Simulation summary

When F4O2V3 (P42/mnm) is calculated with r²SCAN, the energy of formation is -2.99 eV/atom.

We ran r2SCAN+rVV10 on Be4NaO4 (P-6m2) and found that its energy of formation is -2.42 eV/atom.

We ran r²SCAN on V3CrAl2C2 (P3m1) (no spin) and found that its energy of formation is -0.46 eV/atom.

When GdNaO4Ti (Pnma) is calculated with r2SCAN+U, the energy of formation is -3.23 eV/atom.

We ran GGA-PBE on CuS8 (P21212) and found that its energy of formation is 0.00 eV/atom.

When CrCsF3 (P4/mmm) is calculated with r2SCAN+U, the energy of formation is -2.81 eV/atom.

When B2RuTi6 (Cmmm) is calculated with r²SCAN, the energy of formation is -0.53 eV/atom.

We ran r²SCAN on inverse perovskite NPbSr3 and found that its energy of formation is -0.76 eV/atom.

We ran r²SCAN on Ga3Sc2 (P4/m) and found that its energy of formation is -0.58 eV/atom.

When AsO3Sb (P21/c) is calculated with GGA-PBE, the energy of formation is -1.23 eV/atom.

We ran GGA-PBE on Co3Ta5 (I4/mcm) and found that its energy of formation is -0.15 eV/atom.

When HBr3 (P21) is calculated with r2SCAN+rVV10, the energy of formation is -0.12 eV/atom.

We ran GGA-PBE on NiAs-type manganese monoselenide (P63/mmc) and found that its energy of formation is -0.22 eV/atom. Measurements on MnSe (Fm-3m) find a formation enthalpy of -154.9 kJ/mol.

We ran r²SCAN on HfLuNbO6 (Cc) and found that its energy of formation is -3.51 eV/atom.

When POBr3 (phosphoryl tribromide) (Pnma) is calculated with r2SCAN+D4, the energy of formation is -0.85 eV/atom. Measurements on POBr3 (Pnma) find a formation enthalpy of -479 kJ/mol (298 K, relative to white phosphorus).

When TaC (tantalum(IV) carbide) (P63/mmc) is calculated with r²SCAN, the energy of formation is -0.66 eV/atom. In experiments on TaC (Fm-3m), the formation enthalpy is -35 kcal/mol (298 K).